Calculated properties

1. amorphous form of GaF3, reaction Ga* + 3 F* + 3 Al(CH3)3(g) → Ga vacancy + Ga(CH3)3(g) + 3 AlF(CH3)2(g) at a top Ga atom (originally bonded to 5 F), 1.39 nm² supercell: rev-vdW-DF2//r2SCAN+rVV10 (remark: r2SCAN+rVV10 missed its lab check on which materials etch; one site of one small amorphous model) energy of the overall reaction per atom removed -1.01 eV
2. amorphous form of AlF3, reaction Al* + 3 F* + Al(CH3)3(g) → Al vacancy + AlF2(CH3)(g) + AlF(CH3)2(g) at a top Al atom (originally bonded to 5 F), 1.39 nm² supercell: HSE06-D3(BJ)//r2SCAN+rVV10 (remark: r2SCAN+rVV10 missed its lab check on which materials etch; one site of one small amorphous model) energy of the overall reaction per atom removed 3.52 eV
3. β-ZrF4 (100) facet, reaction Zr* + 4 F* + Hdmae(g) → Zr vacancy + ZrF3(dmae)(g) + HF(g) (dmae = 2-dimethylaminoethoxide) at a top Zr atom (originally bonded to 6 F), 1.54 nm² supercell: HSE06-D3(BJ)//r2SCAN+rVV10 (remark: r2SCAN+rVV10 missed its lab check on which materials etch) energy of the overall reaction per atom removed 2.85 eV
4. bare (010) surface of β-Ga2O3, reaction Ga* + 3 Htfac(g) → Ga vacancy holding 3 H + Ga(tfac)3(g) (tfac = trifluoroacetylacetonate) at a top Ga atom (originally bonded to 3 O), 1.37 nm² supercell: RPBE//r2SCAN+rVV10 (remark: r2SCAN+rVV10 missed its lab check on which materials etch; the surface is metastable, as it has a lower form) energy of the overall reaction per atom removed -3.05 eV
5. ScF3(100) at its sixfold site, reaction Sc* + 3 F* + Hacac(g) → Sc vacancy + ScF2(acac)(g) + HF(g) at a top Sc atom (originally bonded to 6 F), 1.62 nm² cell: ωB97M-V//r2SCAN+rVV10 (remark: r2SCAN+rVV10 missed its lab check on which materials etch; includes a rearrangement of the surface; the vacancy's form may be peculiar to r2SCAN+rVV10) energy of the overall reaction per atom removed 3.63 eV
6. ZnF2 (110) surface, reaction Zn* + 2 F* + 2 HI(g) → Zn vacancy + ZnI2(g) + 2 HF(g) at a top Zn atom (originally bonded to 5 F), 1.65 nm² supercell: RPBE//r2SCAN+rVV10 (remark: r2SCAN+rVV10 missed its lab check on which materials etch) energy of the overall reaction per atom removed 0.09 eV
7. bulk Y2O3 (space group Ia-3), etch reaction 1/2 Y2O3(s) + 3 HCl(g) + CO(g) → YCl3(CO)(g) + 1.5 H2O(g): ωB97M-V//r2SCAN+rVV10 (remark: only r2SCAN+rVV10 has a lab check's verdict) energy of the overall reaction per atom removed 0.74 eV
8. crystalline HfF4 (space group C2/c), etch reaction HfF4(s) + 2 H(Me2amd)(g) → HfF2(Me2amd)2(g) + 2 HF(g) (Me2amd = N,N'-dimethylacetamidinate): RPBE//r2SCAN+rVV10 (remark: only r2SCAN+rVV10 has a lab check's verdict) energy of the overall reaction per atom removed 1.71 eV